{"formula": "freestanding ZrO2 membrane with (101) faces and 8 cation layers, derived from the polar oIII polymorph (Pca2_1)", "case": "polar axis: c, adsorbate: O as peroxide, atoms added per face per cell: 1, cell area: 37 Å²", "xc": "r²SCAN on r²SCAN+rVV10 geometries", "remark": "not checked against measurements; includes the effect of the field from its faces' net charge; it may have no barrier to the lower form; only metastable", "surface excess energy per unit area relative to the parent crystal and gaseous O2 at 0 K, averaged over both sides [J m-2]": 1.892, "ΔE vs. bulk m-phase (P21/c) and free O2 at 0 K [meV per cation]": 597.5}